DFT results

r2SCAN predicts that Ta incorporated on the Si sublattice where Si-terminated CoSi2(111) meets N-terminated WC-type TaN(0001) in a coincidence lattice (on the most strongly compressed Si site, 0.86 nm²/solute, 7:12 matched surface cells, rotated 10.9°, TaN strained by -2.2%/-2.2%) (remark: not checked against measurements; an idealized interface, with no sites tried inside the TaN; a lower structure may exist; the clean interface may be only metastable) has an E_seg relative to a substitutional site in bulk CoSi2 (negative if bound) of -1.63 eV.
DD-r2SCAN gives a complex of an Y atom occupying an Al lattice site and an Al vacancy in α-Al2O3 (R-3c, No. 167) (charge-state-specific ground-state geometry) (remark: not checked against measurements) a charge-state transition level (−/3−) referenced to the VBM of 2.93 eV, a dε(-1/-3)/dP, referenced to the VBM of 13 meV/GPa and a pressure coefficient of EC − ε(-1/-3) of 37 meV/GPa.
r2SCAN predicts that an Y atom occupying a Si lattice site in 4H-SiC (neutral defect with 1 unpaired electron, at the Si k site of the 4H polytype) (remark: rough, as its electronic state depends on the k-points) has a separation between the yttrium atom and each of its 2 nearest carbon atoms of 2.21 Å, an Y–C bond-stretching force constant (2 nearest C neighbours) of 11.2 eV/Å², a distance between Y and its 3rd closest C neighbor of 2.22 Å, an Y–C stretching force constant for the 3rd nearest C atom of 9.7 eV/Å², a distance between Y and its 4th closest C neighbour of 2.25 Å and a bond-stretching force constant k between Y and its 4th closest C atom of 9.5 eV/Å².
HSE06 on r2SCAN+rVV10 geometries predicts that wurtzite GaN with Zn on 16.7% of the cation sites and Zr on 16.7% of the cation sites ((0001) film at 0% biaxial strain, one quasi-random Ga32Zn8Zr8N48 cell, lowest unconstrained path found for polarization reversal in 48 formula units) has a calculated Eg (at the transition state) of 2.6 eV.